Calculated properties

Compound  Symmetry  System  Theory  Remark  Result
TaTi3Mo4  No. 25  -  PET-OMAD-S (machine-learned potential)  without LO-TO splitting  highest optical phonon frequency at Γ 329 cm-1
MAX-phase Ti2CGe  -  +0.5% biaxial strain in the (10-10) plane  r²SCAN  -  cell volume per atom 13.4 Å^3/atom
CaSrF2  R-3m  -  DFT-LDA  -  electronic DOS in a window of about ±0.2 eV centered on the Fermi energy 0.479 states/eV per atom; Fermi velocity averaged over the Fermi surface 2.524 10⁵ m/s; Hill-averaged shear modulus GH 22.94 GPa; VRH Young's modulus 60.35 GPa; elastic tensor component C11 88.19 GPa; elastic tensor component C12 38.69 GPa
ordered K0.5Li2.5H2At  No. 21  -  GGA-PBEsol  -  lowest optical-branch frequency at the BZ center (negative for an imaginary mode) -190.7 cm-1; direction-averaged optical dielectric constant 4.699; zero-frequency electronic refractive index (directional average) 2.168
AgAlS2  P3m1  -0.5% biaxial strain in the (10-10) plane  GGA-PBEsol  without LO-TO splitting  highest optical phonon frequency at Γ 447 cm-1
BaMgSe2  No. 194  -  SCAN  -  cell volume per atom 27.3 Å^3/atom
Sr2AuGa3  P-6m2  -  MS-PBEl  -  cell volume per atom 26.3 Å^3/atom
B5N3PAs  No. 44  -  SG4  -  Hill-averaged shear modulus GH 208.7 GPa; VRH Young's modulus 491.2 GPa; VRH Poisson's ratio 0.177; Vickers hardness (empirical model) 31.51 GPa; polycrystalline longitudinal sound velocity 11.40 km s⁻¹; vt (polycrystal) 7.140 km s⁻¹
TiOsCoGa  No. 216  -  WC  -  electronic DOS in a window of about ±0.2 eV centered on the Fermi energy 0.259 states/eV per atom; Fermi velocity averaged over the Fermi surface 2.166 10⁵ m/s
CdZnGeSe4  No. 82  +1.2% uniaxial strain along [100]  HSE  -  calculated Eg^dir 1.822 eV
TiAu2Al  No. 225  -  PET-OMAD-S (machine-learned potential)  -  formation energy per atom -0.48 eV/atom
PtAu3  C2/m  +2.4% biaxial strain in the (001) plane  SevenNet-l3i5 (machine-learned potential)  -  E(ε) − E(0) 6.033 meV/atom; mean biaxial stress (tension positive) 2.105 GPa